Calculations on FrKI2 [No. 166] (under biaxial strain of +3% in the (0001) plane, other dimensions fixed) with BEEF-vdW yield an E_strain of 5.734 meV atom⁻¹ and a mean in-plane normal stress in the tension-positive convention of 0.529 GPa.
With GFN1-xTB (tight binding), we obtain for open-framework silicon (Si24) (+1.12% [010]/[001] shear strain) an E_strain of 0.205 meV atom⁻¹ and a tangential stress of 0.248 GPa.
Calculations on Mg2Zn2STe3 [No. 25] (+3% axial strain in the [100] direction) with DFT (PBEsol) yield an E_strain of 3.791 meV atom⁻¹ and an applied uniaxial stress (σ > 0 for tension) of 1.428 GPa.
With r2SCAN+SOC, we obtain for barium hexafluorostannate [No. 166] (-1% axial strain in the [11-20] direction) an E_strain of 0.356 meV atom⁻¹ and an applied uniaxial stress (σ > 0 for tension) of -0.761 GPa.